First-principles data

Task: estimate the a learned potential, on slabs that it relaxed and DFT didn't result for Cu₂Si₂O₅ [Aea2].
Answer: weighted surface energy ⟨γ⟩ from the Wulff construction (slabs optimised with an ML potential, not with DFT) 0.34 J/m2, area fraction of the dominant facet family in the Wulff shape (MLIP-relaxed slabs, no DFT relaxation) 81 %, equilibrium crystal shape (ECS) flatness (slabs relaxed by ML potential, not DFT) 7.83, Wulff shape elongation (MLIP-relaxed slabs, no DFT relaxation) 1.26 and Wulff particle sphericity Ψ (surface slabs relaxed by a machine-learning force field, not DFT) 0.47

Q: What does r²SCAN+rVV10 give for the Pt₃ScBa(0001) surface [P3̄m1]?
A: The surface energy γ is 0.45 J/m2.

Task: estimate the optB86b-vdW result for the BiPb(061) surface [Cmcm].
Answer: surface energy γ 0.46 J/m2

Q: What does r2SCAN meta-GGA give for the (210) surface of Ru2FeSn [Fm-3m]?
A: The surface energy γ is 2.31 J/m2.

Q: What does DFT (PBEsol) give for Ta4W4InSe [I4mm]?
A: The calculated bandgap energy is 0.00 eV.

Q: What does r2SCAN meta-GGA give for SrB₂O₃F₂ [P31m]?
A: The incompressibility is 95 GPa.

Q: What does r2SCAN meta-GGA give for MnCa₂AsN [P4/mmm]?
A: The net magnetization is 0.00 μB/atom.

Task: estimate the r2SCAN meta-GGA result for Al₂MgCaLi₂N₄ [P1̄].
Answer: ΔEf -1.12 eV per atom

Q: What does r²SCAN+D4 give for the Y₆N₂H₄As₅(001) surface [C2/m]?
A: The E_vac − EF is 1.46 eV.

Q: What does r2SCAN meta-GGA give for the benitoite-type BaSi₄O₉(112̄2) surface?
A: The surface energy γ is 1.18 J/m2.

Task: estimate the r2SCAN meta-GGA result for W₂LaBaON₅ [Cm].
Answer: elastic shear modulus 58.3 GPa and Young's modulus (Y) 151 GPa

Q: What does r²SCAN, against HSE06's band edges give for a H interstitial in RuZn₈Mg₃₁O₄₀ [P4/m]?
A: The donor CTL below the CB minimum is 1.12 eV, the EA − EV is 2.12 eV, the trap depth of the deepest defect level, relative to the nearest band edge is 1.12 eV and the formation energy of interstitial H⁺ with the Fermi level at the valence band maximum is 1.55 eV.